DFT results

| formula | functional | remark | ledge-diffusion hop rate per path along the step bottom at 25 °C [s⁻¹] | ledge-diffusion hop rate per path along the step bottom at 100 °C [s⁻¹] | ledge-diffusion hop rate per path along the step bottom at 250 °C [s⁻¹] | ledge-diffusion hop rate per path along the step bottom at 400 °C [s⁻¹] |
|---|---|---|---|---|---|---|
| isolated Ir(ads) at step B (triangular microfacet) of Rh(111) | transition-state theory on RPBE with PBEsol's prefactor | the same calculation in r2SCAN+rVV10 missed its lab check on barriers; the adatom is metastable, as it's lower once it enters or rearranges the surface | 0.52 | 170 | 120000 | 4.5e+06 |
| a single W adatom at a close-packed step of Cu(100) | transition-state theory on RPBE with r²SCAN+rVV10's prefactor | the same calculation in r2SCAN+rVV10 missed its lab check on barriers; the adatom is metastable, as it's lower once it enters or rearranges the surface; functionals disagree on its spin | 330000 | 7.7e+06 | 2.9e+08 | 2.1e+09 |